We ran r²SCAN on CaRhO3 (Cmcm) and found that its bulk modulus K is 175 GPa.

We ran r²SCAN on GaRh2O6 (P42/mnm) and found that its E_form is -1.17 eV atom⁻¹.